Simulation summary

MnFe3AuN4 (manganese iron gold nitride) in Cm by r2SCAN -> largest atomic moment 3.04 μB, magnetisation 0.00 T, size of the spin polarisation at Fermi level 0.00 %
BaFeRh3As3 (barium iron rhodium arsenide) in Cmme by r2SCAN -> largest atomic moment 2.66 μB, magnetisation 0.00 T, size of the spin polarisation at Fermi level 0.00 %, lead of parallel spins over the best other order -64 meV per magnetic atom
Sr20TiO21 (strontium titanium oxide) in P-3 by r2SCAN -> largest atomic moment 1.33 μB, magnetisation 0.00 T, lead of parallel spins over the best other order -2 meV per magnetic atom
MnP-type CoAs by r2SCAN -> largest atomic moment 0.38 μB, magnetisation 0.15 T, size of the spin polarisation at Fermi level 48 %, lead of parallel spins over the best other order 11 meV per magnetic atom
MgNiIr4Zn2 intermetallic in Pmm2 by r2SCAN -> largest atomic moment 0.75 μB, magnetisation 0.14 T, size of the spin polarisation at Fermi level 34 %, lead of parallel spins over the best other order 10 meV per magnetic atom
RuP3O9 in P-1 by r2SCAN -> largest atomic moment 0.64 μB, magnetisation 0.00 T, lead of parallel spins over the best other order -3 meV per magnetic atom
Li7SrCo10Al12 intermetallic in Amm2 by r2SCAN (remark: the magnetic order is undecided) -> largest atomic moment 0.72 μB, magnetisation 0.06 T, size of the spin polarisation at Fermi level 3 %
TiGaSb (titanium gallium antimonide) in P4/nmm by r2SCAN (remark: the magnetic order is undecided) -> largest atomic moment 0.22 μB, magnetisation 0.00 T, size of the spin polarisation at Fermi level 0.00 %, lead of parallel spins over the best other order -1 meV per magnetic atom